DFT results

orthorhombic KGeON (Pca21, orthorhombic); a fit to the RPA's screening (on r²SCAN's bands); range-separation parameter: 1.35 Å⁻¹
monoclinic Cu2Al2Se3S (C2, monoclinic); DFT-HSE06; calculated direct band gap: 2.47 eV; calculated electronic band gap Eg with SOC included: 2.44 eV
cubic Nb6PdPt (Pm-3, cubic); linear response in r²SCAN; EPC constant λ calculated with r2SCAN: 1.14
orthorhombic RhZn5 (Immm, orthorhombic); DFT-r2SCAN; mean atomic volume: 13.6 A^3/atom
tetragonal SrZrN2 (I41/amd, tetragonal); DFT-HSE06; calculated direct band gap: 0.76 eV
monoclinic Ca4Ni3C5(100) slab (C2/m, monoclinic), no spin; DFT-r2SCAN; work function Φ: 2.57 eV
tetragonal NdFe4Al8 (I4/mmm, tetragonal); r²SCAN+DMFT at 600 K with a fixed double counting, paramagnetic (remark: 4f levels left out; 4f moments left out); energy gap from paramagnetic DMFT: 0.0 eV; instantaneous on-site magnetic moment m_inst (DMFT): 1.919 μ_B; long-lived local magnetic moment (DMFT): 1.00 μ_B
tetragonal MnCo5Ga2 (P4/mmm, tetragonal); DFT-r2SCAN; mean atomic volume: 11.6 A^3/atom